First-principles data

| Formula | Space group | Method | Energy of mixing from BaZrF6 and BaHfF6 in the Cmme structure [meV/atom] |
|---|---|---|---|
| Ba2HfZrF12 | C222 | DFT (r2SCAN) | 0.064 |